Calculated properties

Task: estimate the r2SCAN result for BaAuSn₃ (space group No. 107).
Answer: plasma frequency ωp 4.51 eV, vF,rms 9.84 ×10⁵ m/s, bulk resistivity × electron mean free path 25.9 ×10⁻¹⁶ Ω m², lowest plasma frequency ωp 2.23 eV, maximum Drude plasma frequency 5.30 eV and ρλ product along the best axis 19.5 ×10⁻¹⁶ Ω m²

Task: estimate the r2SCAN result for Ag₂Au₂Bi (space group No. 12).
Answer: free-carrier plasma energy without interband screening 5.51 eV, lowest principal unscreened plasma frequency 4.85 eV, LSPR quality factor −ε′/ε″ (λ = 633 nm) 0.59, solar absorptivity of the opaque material 30 %, light transmittance τv of a 10 nm layer 21 % and width of the hyperbolic region 0.00 eV

Task: estimate the r2SCAN result for TiVZn₆ (space group No. 187).
Answer: principal component of the electric field gradient at the titanium site 3.08 ×10²¹ V/m², Ti quadrupolar asymmetry parameter ηQ 0.09, abs(CQ) for Ti 18.4 MHz, highest nuclear quadrupole resonance frequency of titanium 3.93 MHz, principal component of the electric field gradient at the vanadium site 0.48 ×10²¹ V/m² and V quadrupolar asymmetry parameter ηQ 0.03

Q: What does r2SCAN give for ScMgPdAu (space group No. 216)?
A: The computed energy gap including spin-orbit interaction is 0.00 eV.

Q: What does r2SCAN+U give for La₂CuMnO₆ (space group No. 12)?
A: The antiferromagnetic transition temperature is 89 K, the magnetic transition temperature (MFA) is 164 K, the Weiss temperature θW is 76 K, the spin-wave bandwidth is 132 meV, the spin-wave velocity along the fastest direction is 3.6 km s⁻¹ and the magnon velocity (minimum) is 2.8 km s⁻¹.

Q: What does r2SCAN+rVV10 give for C₁₂H₁₂BiI₃N₂ (space group No. 2)?
A: The principal component of the electric field gradient at the bismuth site is 37.6 ×10²¹ V/m², the Bi quadrupolar asymmetry parameter ηQ is 0.04, the abs(CQ) for Bi is 383 MHz and the highest nuclear quadrupole resonance frequency of bismuth is 63.9 MHz.

Q: What does r2SCAN give for Ca₂ScAu₄Ga₃ (space group No. 115)?
A: The principal component of the electric field gradient at the calcium site is 0.84 ×10²¹ V/m², the Ca quadrupolar asymmetry parameter ηQ is 0.86, the abs(CQ) for Ca is 0.833 MHz, the highest nuclear quadrupole resonance frequency of calcium is 0.164 MHz, the principal component of the electric field gradient at the scandium site is 1.89 ×10²¹ V/m² and the Sc quadrupolar asymmetry parameter ηQ is 0.00.

Q: What does r2SCAN+rVV10 give for NaH₄I (space group No. 71)?
A: The me* along b is 0.60 m₀, the electron effective mass along [100] is 0.68 m₀ and the electron mass parallel to the c-axis is 0.85 m₀.

Task: estimate the r2SCAN result for PbPtNpO6 (space group P-31c).
Answer: electron eff. mass (ab plane) 7.5 m₀

Q: What does r2SCAN give for DyTl (space group No. 221)?
A: The shear modulus G is 19.6 GPa, the tensile modulus is 53.2 GPa, the Poisson coefficient is 0.36, the density is 11.4 g/cm^3, the bulk modulus of elasticity is 61.9 GPa and the A^U is 3.2.

Q: What does r2SCAN give for Li3Fe2Cl8 (space group C2/m)?
A: The average spin moment per Fe atom including induced moments is 4.49 μB.

Task: estimate the r2SCAN result for PuMgBe₂H₈ (space group No. 147).
Answer: (ρλ)_max (worst transport axis) 817 ×10⁻¹⁶ Ω m² and current spin polarisation P 100 %

Q: What does HSE06 give for Rb2UI5Cl (space group I4mm)?
A: The computed energy gap is 2.6 eV.

Task: estimate the r2SCAN result for Na₂Ni₂ZrS₄ (space group No. 2).
Answer: E above hull 69 meV atom⁻¹, cohesive energy of the solid 4.41 eV/atom and density 3.92 g/cm^3

Task: estimate the r2SCAN result for Ag₂RhF₆ (space group No. 136).
Answer: Ag 4d contribution to N(EF) in states per eV per Ag atom 0.85, Rh 4d contribution to N(EF) in states per eV per Rh atom 2.49 and F 2p contribution to N(EF) in states per eV per F atom 0.27

Q: What does r2SCAN give for Ti₂Fe₁₂P₇ (space group No. 174)?
A: The largest magnetic moment from the spin density integrated over an atomic sphere is 2.38 μB.

Task: estimate the r2SCAN result for CrPd₁₂Sb₃ (space group No. 123).
Answer: average Cr Bader charge 0.95 e, average Pd Bader charge -0.24 e and average Sb Bader charge 0.66 e

Task: estimate the r2SCAN result for FeNi₂Ir (space group No. 59).
Answer: formation energy from the elements -0.1 eV/atom

Q: What does r2SCAN+rVV10 give for NbRhTe₂ (space group No. 14)?
A: The DOS at the Fermi level (SOC included) is 0.33 per eV per atom.

Q: What does r2SCAN+rVV10 give for Ca₂Au₂Sb (space group No. 71)?
A: The absorptive part of the interband relative permittivity at 3 eV is 8.8 and the absorptive part of the interband relative permittivity at 5 eV is 6.3.

Q: What does r2SCAN give for BaPd₂In (space group No. 194)?
A: The average volume of barium atoms by Bader partitioning is 29.5 Å^3, the average volume of palladium atoms by Bader partitioning is 25.0 Å^3 and the average volume of indium atoms by Bader partitioning is 24.7 Å^3.

Task: estimate the r2SCAN result for ordered Mg₁.₅Zn₀.₅Ga (space group No. 65).
Answer: free-carrier plasma energy without interband screening 9.03 eV, lowest principal unscreened plasma frequency 8.92 eV, lowest plasmon excitation energy 12.89 eV, LSPR quality factor −ε′/ε″ (λ = 633 nm) 1.0, solar absorptivity of the opaque material 17 % and light transmittance τv of a 10 nm layer 17 %

Task: estimate the r2SCAN+rVV10 result for KAu₃S₂ (space group No. 164).
Answer: electron DOS mass mde 0.71 m₀, 300 K effective density of conduction-band states NC 1.5e+19 cm^-3, splitting between the lowest and second-lowest conduction bands 1.05 eV, effective mass of a hole (m*h) 0.46 m₀, mh* (DOS) 0.93 m₀ and hole effective density of states (Nv) at 300 K 2.2e+19 cm^-3

Task: estimate the r2SCAN+rVV10 result for Rb₂UNpSe₆ (space group No. 225).
Answer: occupation n_5f per Np atom 4.0, neptunium 5f band centre (filled states only, valence band top at zero) -1.35 eV, occupation n_4p per Se atom 4.4 and selenium 4p band centre (filled states only, valence band top at zero) -2.24 eV